First-principles data

Calculations on a (0 1 0)-oriented surface of HgZn4S2Te3 in Cm (8.3 Å film) with DFT (LDA) yield an E_vac − E_CBM of 3.72 eV.

With DFT (LDA), we obtain for a substitutional hafnium impurity at the nickel site in L12 Ni3Fe in Pm-3m (1 in 24) (remark: doubtful) a cell spin magnetic moment of 34.13 μB.

Calculations on the (10-10) surface of Ir2Rh in P-3m1 (9.3 Å film) with DFT-r2SCAN yield a work function of 5.20 eV.

With rMS-RPBEl, we obtain for a (001) film of TiNiAl2 (about 12 Å thick (on the ordered crystal's own axes), with Ag for the outermost Al) an electronic density of states near the Fermi level (within about 0.2 eV) of 0.536 states/eV per atom.